compound & symmetry & method & result \\
\hline
ordered Ge$_{0.5}$Sn$_{0.25}$Si$_{0.25}$O$_{2}$ & #71 & MACE-MPA-0 (machine-learned potential) & VRH shear modulus G 114.8 GPa; aggregate Young's modulus Y (VRH) 290.9 GPa; maximum zone-centre phonon frequency ω$_{max}$ of the modelled cell 823.0 cm-1; energy of mixing ΔE$_{mix}$ (reference states: GeSiO$_{4}$ and GeSnO$_{4}$, both in space group Cmmm) 35.35 meV atom⁻¹; VRH Poisson's ratio 0.267; speed of sound (longitudinal, polycrystalline) 7.885 km/s \\
ordered Hf$_{0.5}$Ti$_{0.5}$VO$_{4}$ & #47 & MACE-MPA-0 (machine-learned potential) & VRH shear modulus G 84.83 GPa; aggregate Young's modulus Y (VRH) 223.8 GPa; maximum zone-centre phonon frequency ω$_{max}$ of the modelled cell 777.7 cm-1 \\
MnFeNi$_{2}$ & #119 & PET-OMat-S (machine-learned potential) & VRH shear modulus G 91.56 GPa; aggregate Young's modulus Y (VRH) 173.0 GPa; second-order elastic constant C$_{11}$ 144.6 GPa; second-order elastic constant C$_{12}$ 49.89 GPa; second-order elastic constant C$_{13}$ 4.64 GPa; second-order elastic constant C$_{33}$ 88.85 GPa \\
FeCoN & Pmn21 & PET-OMat-S (machine-learned potential) & VRH shear modulus G 101.9 GPa; aggregate Young's modulus Y (VRH) 265.5 GPa \\
ZnCd3P8 & C222 & PET-OMAD-S (machine-learned potential) & VRH shear modulus G 27.93 GPa; aggregate Young's modulus Y (VRH) 71.32 GPa; maximum zone-centre phonon frequency ω$_{max}$ of the modelled cell 449.1 cm-1; energy of mixing ΔE$_{mix}$ (reference states: CdP$_{2}$ and ZnP$_{2}$, both in space group I4122) 4.003 meV atom⁻¹; VRH Poisson's ratio 0.277; speed of sound (longitudinal, polycrystalline) 4.571 km/s \\
FeCo$_{6}$ & #166 & MACE-MPA-0 (machine-learned potential) & VRH shear modulus G 70.39 GPa; aggregate Young's modulus Y (VRH) 185.6 GPa; second-order elastic constant C$_{11}$ 311.3 GPa; second-order elastic constant C$_{12}$ 114.0 GPa; second-order elastic constant C$_{13}$ 84.85 GPa; second-order elastic constant C$_{33}$ 338.7 GPa \\
cubic aluminium phosphide & - & PET-MAD-S 1.6 (machine-learned potential) & VRH shear modulus G 47.60 GPa; aggregate Young's modulus Y (VRH) 119.1 GPa; second-order elastic constant C$_{11}$ 122.1 GPa; second-order elastic constant C$_{12}$ 58.57 GPa; second-order elastic constant C$_{44}$ 62.42 GPa; maximum zone-centre phonon frequency ω$_{max}$ of the modelled cell 433.8 cm-1 \\
PtPdSi2 & Pmc21 & MACE-MPA-0 (machine-learned potential) & VRH shear modulus G 62.73 GPa; aggregate Young's modulus Y (VRH) 167.2 GPa \\